DFT results

PBE+D3(BJ) predicts that B4N3As (Pmm2) has a density of states within about 0.2 eV of the Fermi level of 0.056 states/eV per atom. DFT-PBE gives chalcopyrite silver indium ditelluride a lowest optical phonon at the zone centre (negative if imaginary) of 31.44 cm⁻¹. DFT (LDA) gives Mg2CdZn3O6 (P3m1) a calculated smallest direct gap of 0.471 eV. DFT-PBEsol gives a nanosheet of LiBiBr$_{4}$ (remark: doubtful) a hole mass (harmonic mean over directions) of 1.075 m_e.